PBE0-D3(BJ) on r2SCAN+rVV10 geometries run on glassy ZnSnO3, reaction Sn-O + H2 → Sn-H + H-O of one molecule with one Sn-O bond, single typical site, bond length 2 Å, target Sn coordination: 5 O, leaving O coordination: 2 Sn and 1 Zn, angles to the bond at O: 126°, 132° (remark: a learned potential made the glass; reducing the cations instead may be far more favourable; the attacked bond doesn't fully break) finished: computed Γ-point band gap of the cell at the transition state = 2.84 eV, computed zone-center band gap of the reacted supercell = 3.05 eV
PBE0-D3(BJ) on r2SCAN+rVV10 geometries run on glassy GeSe, reaction Ge-Ge + H2 → Ge-H + H-Ge of one molecule with one Ge-Ge bond, one typical bond, r = 2.72 Å, attacked Ge with CN_Se = 2 and CN_Ge = 1, leaving Ge with CN_Se = 2 and CN_Ge = 2, leaving-atom angles to the bond 114°/115°/127° (remark: a learned potential made the glass) finished: computed E_g (Γ point, unreacted cell without the molecule) = 1.99 eV, computed supercell band gap at Γ with the unreacted molecule nearby = 2.02 eV, computed Γ-point band gap of the cell at the transition state = 2.16 eV, computed zone-center band gap of the reacted supercell = 2.10 eV